DFT results

When CdS (cadmium sulphide) (space group R3m) (P = 4.5 GPa) is calculated with HSE, the calculated band gap is 2.3 eV. In the lab, CdS (P63mc) at ambient pressure shows a band gap of 2.4 eV (bulk).